{"compound": "second intermediate in the aqueous cleavage of the Ga-O bond of Ga(OH)2(H2O)-OSi(OH)3 (a cluster model of a silicate of Ga) by HF with H3O⁺", "system": "3 further explicit waters, etchant at 1 mol/L, its parts already together, a path on which the metal first binds the new group; at this point: with the bond whole and a new group other than water on the metal", "method": "ωB97M-V/SMD//B3LYP-D4", "Ga-O WBO (bond to leaving group)": 0.32, "IAO net charge q(Ga) of the central atom [e]": 1.42, "IAO charge q(O) of the leaving atom [e]": -0.86, "Wiberg bond index (WBI) for the new Ga-F bond": 0.53}
{"compound": "aqueous [Ga(H2O)5-OH2]³⁺", "system": "reactant state, dash marks the bond to be attacked", "method": "ωB97M-V/SMD//B3LYP-D4", "remark": "continuum solvation is poor at so high a charge", "Ga-O WBO (bond to leaving group)": 0.40, "IAO net charge q(Ga) of the central atom [e]": 1.45, "IAO charge q(O) of the leaving atom [e]": -0.66, "energy of the highest occupied molecular orbital [eV]": -13.334, "E_LUMO (possibly a diffuse state) [eV]": 0.027}